Computed values

compound  space group  case  theory  remark  result
MoRh  Pmma, No. 51  -  HSE06  -  formation energy from the elements -0.23 eV atom⁻¹
In7AlAs2Sb6  Pm, No. 6  in the unit cell of Ga7AlAs2Sb6  r²SCAN+D4  doubtful: the cells may differ in a second way, such as a distortion that only some of them made, so their differences needn't come from the stated change  calculated minimum vertical band gap 0.465 eV
ScCa2TaO6  Fm-3m, No. 225  -  r2SCAN  -  mean atomic volume 12.9 A^3/atom
C26H20N2O4Te4  C2/c, No. 15  -  r²SCAN+D3(BJ)  -  hole eff. mass (directional harmonic avg.) 6.030 m_e
HfSnS2Te2  P-3m1, No. 164  -  LDA  doubtful: it includes the strain energy of another functional's geometry  formation energy from the elements -0.64 eV atom⁻¹
Sn2Cd3Se3Te2  R3m, No. 160  -  r2SCAN  -  calculated band gap 0.85 eV
PuSn  Fm-3m, No. 225  -  MS1  not the ground state  density of states N(E) averaged over approximately E_F ± 0.2 eV 4.284 states/eV per atom; mean magnitude of the group velocity on the Fermi surface 1.307 10⁵ m/s; spin polarisation near the Fermi level 68.37 %; largest single-site spin moment (m_max) 5.117 Bohr magnetons
Fe2Mn  C2/m, No. 12  -1.5% axial strain in the [010] direction  MEAM (force field)  -  strain energy E_s 0.509 meV atom⁻¹; σ (uniaxial, tension positive) -0.854 GPa
Ba2BiVN4  P4mm, No. 99  P = 8 GPa  r2SCAN  -  ΔV/V -7.480 %
W2Ru7Ir  P3m1, No. 156  -  BLYP  doubtful: it includes the strain energy of another functional's geometry  formation energy from the elements 0.08 eV atom⁻¹
LaOH  R-3m  -  MACE-MPA-0 (machine-learned potential)  -  modulus of rigidity (Hill average) 42.48 GPa; Hill Young's modulus E_H 108.5 GPa; second-order elastic constant C11 158.6 GPa; second-order elastic constant C12 63.82 GPa; second-order elastic constant C13 44.39 GPa; second-order elastic constant C33 118.9 GPa
gold monocyanide  R3m, No. 160  -  vdW-DF-C09  -  CBM effective mass 0.39 m_e
TiNbCo4  Pmma, No. 51  -  PBEsol+DMFT  -  largest local d moment surviving at long times in the paramagnet 0.324 Bohr magnetons; max. d-shell μ_inst 1.768 Bohr magnetons; m*/m_band 1.463
KNa2YCl6  R3, No. 146  (0001)-plane biaxial strain: -1.5%  mBJ  -  calculated minimum vertical band gap 6.476 eV
Ba4SbI5  Immm, No. 71  -  PBEsol  -  calculated minimum vertical band gap 1.238 eV
LiPbTeF  P4/nmm, No. 129  -  PBEsol  without LO-TO splitting  highest-frequency Γ mode without LO–TO splitting 374 cm⁻¹